Calculated properties

r2SCAN meta-GGA run on CdNi4Ti (space group F-43m) finished: theoretical band-gap energy = 0.00 eV
r2SCAN meta-GGA run on B8ClHfN2Sc6 (space group R3m) finished: theoretical band-gap energy = 0.00 eV
GW (G0W0 from r²SCAN) run on Mg6Zn7SnTe7Se7 (space group R3), start: r²SCAN finished: theoretical band-gap energy = 2.72 eV
HSE06 hybrid DFT run on C20GeSi19 (space group Pm) finished: theoretical band-gap energy = 3.11 eV
HSE06 hybrid DFT run on Br6MgPd (space group P-31c) finished: theoretical band-gap energy = 2.02 eV
HSE06 hybrid DFT run on MgN2O2PY (space group Pnma) finished: theoretical band-gap energy = 4.53 eV
r2SCAN meta-GGA run on ScSiTi (space group P4/nmm) finished: theoretical band-gap energy = 0.00 eV
HSE06 hybrid DFT run on AlCa2NbO6 (space group R-3) finished: theoretical band-gap energy = 5.03 eV
HSE06 hybrid DFT run on Al3O3(BO3) (space group Pm) finished: theoretical band-gap energy = 6.24 eV
an optimally tuned hybrid with spin-orbit coupling run on cristobalite-type BAsO4 (space group I-4) finished: theoretical band-gap energy = 8.62 eV
G0W0 with spin-orbit coupling run on CaF4O4TeY4 (space group P4/mmm) finished: theoretical band-gap energy = 2.49 eV
r²SCAN+rVV10 run on GeHfSb6Te12 (space group P3m1) finished: theoretical band-gap energy = 0.90 eV
HSE06 hybrid DFT run on Al3BC (space group P3m1) finished: theoretical band-gap energy = 0.00 eV
r2SCAN meta-GGA run on zinc metaborate (space group R-3) finished: theoretical band-gap energy = 5.60 eV
HSE06+D3 run on Bi4In7S18Tl (space group Pm) finished: theoretical band-gap energy = 2.14 eV
HSE06 hybrid DFT run on As4MgSc4Te (space group P4/nmm) finished: theoretical band-gap energy = 0.00 eV